Computed values

strontium hydroxychloride [No. 186] | r2SCAN | max. thickness-shear k² 4.5 % | maximum e<sub>31</sub>,f 0.31 C m⁻² | highest figure of merit for piezoelectric energy harvesting 1.8 GPa
Ba<sub>4</sub>PdP<sub>2</sub> [No. 122] | r²SCAN+rVV10 and r²SCAN | max. thickness-shear k² 0.2 % | maximum e<sub>31</sub>,f 0.28 C m⁻² | highest figure of merit for piezoelectric energy harvesting 0.29 GPa
14H-SiC [P3m1] | r2SCAN | max. thickness-shear k² 0.0 % | maximum e<sub>31</sub>,f 0.02 C m⁻² | highest figure of merit for piezoelectric energy harvesting 0 GPa
Y<sub>3</sub>NbO<sub>7</sub> [No. 20] | r2SCAN | max. thickness-shear k² 0.6 % | maximum e<sub>31</sub>,f 0.62 C m⁻² | highest figure of merit for piezoelectric energy harvesting 1.3 GPa
Tb3CuSiS7 [P63] | r2SCAN | max. thickness-shear k² 12.4 % | maximum e<sub>31</sub>,f 1.18 C m⁻² | highest figure of merit for piezoelectric energy harvesting 8.4 GPa
GaIrS [No. 31] | r2SCAN | max. thickness-shear k² 0.3 % | maximum e<sub>31</sub>,f 0.28 C m⁻² | highest figure of merit for piezoelectric energy harvesting 0.36 GPa
Zn3ScGaO6 [R3m] | r2SCAN | max. thickness-shear k² 0.7 % | maximum e<sub>31</sub>,f 0.27 C m⁻² | highest figure of merit for piezoelectric energy harvesting 0.68 GPa
Ag<sub>2</sub>InGaS<sub>4</sub> [No. 82] | r2SCAN | max. thickness-shear k² 6.4 % | maximum e<sub>31</sub>,f 0.40 C m⁻² | highest figure of merit for piezoelectric energy harvesting 1.9 GPa
LaVN<sub>3</sub> [No. 1] | r2SCAN | max. thickness-shear k² 20.9 % | maximum e<sub>31</sub>,f 2.09 C m⁻² | highest figure of merit for piezoelectric energy harvesting 13.9 GPa
Ca<sub>2</sub>VO<sub>3</sub>(AsO<sub>4</sub>) [No. 8] | r2SCAN | max. thickness-shear k² 0.4 % | maximum e<sub>31</sub>,f 0.15 C m⁻² | highest figure of merit for piezoelectric energy harvesting 0.32 GPa
AgAlGeO4 [I-4] | r2SCAN | max. thickness-shear k² 5.5 % | maximum e<sub>31</sub>,f 0.43 C m⁻² | highest figure of merit for piezoelectric energy harvesting 3.0 GPa
SrCo2V2O8 [I41cd] | r²SCAN+U and HSE06 | max. thickness-shear k² 1.9 % | maximum e<sub>31</sub>,f 0.12 C m⁻² | highest figure of merit for piezoelectric energy harvesting 0.13 GPa
Cu2CdGeSe3S [Cm] | r2SCAN | max. thickness-shear k² 0.6 % | maximum e<sub>31</sub>,f 0.15 C m⁻² | highest figure of merit for piezoelectric energy harvesting 0.2 GPa
VIrSn [No. 216] | r2SCAN | max. thickness-shear k² 15.4 % | maximum e<sub>31</sub>,f 2.62 C m⁻² | highest figure of merit for piezoelectric energy harvesting 16.4 GPa
Pb2Cu(OH)4Cl2 [P4mm] | r²SCAN+rVV10 and HSE06 | max. thickness-shear k² 0.0 % | maximum e<sub>31</sub>,f 0.05 C m⁻² | highest figure of merit for piezoelectric energy harvesting 0.03 GPa
La<sub>3</sub>Y<sub>13</sub>O<sub>24</sub> [No. 5] | r2SCAN | max. thickness-shear k² 0.2 % | maximum e<sub>31</sub>,f 0.10 C m⁻² | highest figure of merit for piezoelectric energy harvesting 0.08 GPa
melilite-type Ba<sub>2</sub>CuGe<sub>2</sub>O<sub>7</sub> | r²SCAN and HSE06 | max. thickness-shear k² 2.7 % | maximum e<sub>31</sub>,f 0.31 C m⁻² | highest figure of merit for piezoelectric energy harvesting 1.1 GPa
BaCa<sub>2</sub>Y<sub>6</sub>O<sub>12</sub> [No. 174] | r2SCAN | max. thickness-shear k² 0.4 % | maximum e<sub>31</sub>,f 0.31 C m⁻² | highest figure of merit for piezoelectric energy harvesting 0.51 GPa
La<sub>3</sub>CuSiSe<sub>7</sub> [No. 173] | r²SCAN+rVV10 and r²SCAN | max. thickness-shear k² 3.7 % | maximum e<sub>31</sub>,f 0.61 C m⁻² | highest figure of merit for piezoelectric energy harvesting 2.7 GPa
Ba<sub>4</sub>BiAsO [No. 107] | r²SCAN+rVV10 and r²SCAN | max. thickness-shear k² 0.4 % | maximum e<sub>31</sub>,f 0.14 C m⁻² | highest figure of merit for piezoelectric energy harvesting 0.14 GPa
Cu2FeSnS4 [P-42m] | r²SCAN+U and PBEsol+U | max. thickness-shear k² 0.3 % | maximum e<sub>31</sub>,f 0.13 C m⁻² | highest figure of merit for piezoelectric energy harvesting 0.1 GPa
Y<sub>2</sub>MgS<sub>4</sub> [No. 36] | r2SCAN | max. thickness-shear k² 0.2 % | maximum e<sub>31</sub>,f 0.31 C m⁻² | highest figure of merit for piezoelectric energy harvesting 0.62 GPa
Al<sub>4</sub>C<sub>2</sub>SeS [No. 82] | r2SCAN | max. thickness-shear k² 0.2 % | maximum e<sub>31</sub>,f 0.20 C m⁻² | highest figure of merit for piezoelectric energy harvesting 0.5 GPa
RbVO(PO4) [P212121] | r²SCAN+U and HSE06 | max. thickness-shear k² 0.4 % | maximum e<sub>31</sub>,f 0.08 C m⁻² | highest figure of merit for piezoelectric energy harvesting 0.13 GPa